crystal & symmetry & functional & remark & transverse speed of sound in a polycrystal [km/s] & elastic Debye temperature [K] \\
\hline
BrCl$_{3}$Cs$_{2}$Mg & No. 71 & revPBE0 & - & 1.516 & 153.1 \\
Al$_{3}$CoSn$_{2}$Zr$_{3}$ & No. 189 & PBEsol & - & 3.073 & 384.9 \\
Ga4Al2N3As2P & R3 & SevenNet-l3i5 (machine-learned potential) & - & 2.290 & 302.3 \\
Cs$_{2}$GePbSnTe$_{4}$ & No. 8 & SevenNet-l3i5 (machine-learned potential) & - & 1.025 & 99.89 \\
silver tetracyanoborate (AgBC$_{4}$N$_{4}$) & No. 215 & HSE06 & doubtful: two programs disagree under PBEsol & 1.518 & 191.5 \\
Ca$_{3}$HfO$_{8}$Sr$_{3}$ & No. 12 & MACE-MPA-0 (machine-learned potential) & - & 3.549 & 462.0 \\
ZrMoWO8 & Cc & PET-MAD-S 1.6 (machine-learned potential) & - & 2.723 & 385.6 \\
AuCuNi$_{8}$ & No. 12 & EAM (force field) & - & 2.535 & 373.9 \\
Cs$_{2}$KRbSe$_{5}$Te & No. 8 & PET-OMAD-S (machine-learned potential) & - & 1.383 & 141.3 \\
C$_{2}$F$_{4}$Lu$_{3}$Sc & No. 8 & PET-MAD-S 1.6+D3(BJ) (machine-learned potential) & - & 2.963 & 414.0 \\
Ga$_{2}$TiZr$_{2}$ & No. 127 & PBEsol & - & 3.416 & 427.2 \\
InGa4AlSb6 & Cm & PBEsol & - & 2.297 & 246.1 \\
Cr$_{2}$GeS$_{5}$SeV & No. 1 & MACE-MPA-0 (machine-learned potential) & - & 2.866 & 360.3 \\
As$_{3}$Cs$_{2}$K$_{2}$Mg$_{4}$Sb & No. 107 & r2SCAN & - & 1.955 & 205.6 \\
Be$_{4}$Fe$_{3}$RuSi$_{4}$ & No. 44 & SevenNet-0 (machine-learned potential) & - & 3.480 & 535.3 \\
SSc$_{6}$Te$_{4}$ & No. 12 & PBEsol & - & 2.367 & 272.2 \\
Co$_{10}$IrNi$_{2}$Rh & No. 6 & SevenNet-l3i5 (machine-learned potential) & - & 2.722 & 401.4 \\
Al$_{3}$Cu$_{12}$Ge & No. 229 & PET-OMAD-S (machine-learned potential) & - & 2.379 & 347.5 \\
AsCsKMg$_{2}$Sb & No. 44 & HSE06 & - & 1.887 & 194.3 \\
BaSr3Cu4O8 & Cm & MACE-MPA-0 (machine-learned potential) & - & 2.676 & 358.0 \\
P$_{2}$SSbSc$_{4}$ & No. 65 & r2SCAN & - & 3.917 & 475.1 \\
AlAsIn$_{3}$PSb$_{2}$ & No. 38 & r2SCAN & - & 2.371 & 254.6 \\
STe$_{4}$Zn$_{5}$ & No. 44 & PBEsol & - & 2.149 & 241.2 \\
Ag$_{2}$Pt$_{4}$S$_{5}$Se & No. 8 & PBEsol & - & 1.622 & 206.1 \\